DFT results

The (100) facet of YB₂C (space group Pbam, #55) (thickness t = 6.7 Å) was studied in GGA-PBEsol, where its density of states within about 0.2 eV of the Fermi level equals 0.224 states/eV per atom. Within HISS, the (001) facet of In₂Zr₄N (space group I4₁/amd, #141) (thickness t = 13.8 Å) is found to have a density of states within about 0.2 eV of the Fermi level of 0.560 states/eV per atom. Within r²SCAN, the (0001) surface of Co2GaGe2 (space group P-3m1) (4.7 Å film) is found to have a density of states within about 0.2 eV of the Fermi level of 0.688 states/eV per atom. Zn₂CuAg (space group I4̄m2, #119) was studied in r²SCAN+SOC, where its density of states within about 0.2 eV of the Fermi level equals 0.221 states/eV per atom and its mean Fermi velocity equals 12.48 10⁵ m/s. Ti₂TaSi₃ (space group P2/m, #10) was studied in HSE, where its density of states within about 0.2 eV of the Fermi level equals 0.426 states/eV per atom. Within r²SCAN, a (100) film of WRh2Co (about 8 Å thick ({0001} on the underlying hexagonal axes)) is found to have a density of states within about 0.2 eV of the Fermi level of 0.637 states/eV per atom, a spin polarisation near the Fermi level of -28.70 % and a largest spin moment on one atom of 1.638 μB. Mg2Au2Ag (space group P4/mbm) was studied in r²SCAN, where its density of states within about 0.2 eV of the Fermi level equals 0.317 states/eV per atom. Within r²SCAN, the (100) surface of Fe2CoPt (space group I-4m2) (7.2 Å film) is found to have a density of states within about 0.2 eV of the Fermi level of 0.610 states/eV per atom, a spin polarisation near the Fermi level of -59.25 % and a largest spin moment on one atom of 3.278 μB. The (110) surface of Ta3Nb4Rh (space group P4/mmm) (4.6 Å film) was studied in HSE (remark: doubtful), where its density of states within about 0.2 eV of the Fermi level equals 1.004 states/eV per atom. Within vdW-DF, the (100) facet of Ir₂Hf₂La (space group I4/mmm, #139) (thickness t = 4.5 Å) is found to have a density of states within about 0.2 eV of the Fermi level of 1.066 states/eV per atom. The (101̄0) facet of Sn₃Rh₂RuMg₃ (space group P6̄2m, #189) (thickness t = 6.5 Å) was studied in r²SCAN, where its density of states within about 0.2 eV of the Fermi level equals 0.556 states/eV per atom. The (101) facet of Zn₂Rh₃Mo (space group P4/mmm, #123) (thickness t = 10.9 Å) was studied in HSE, where its density of states within about 0.2 eV of the Fermi level equals 0.444 states/eV per atom.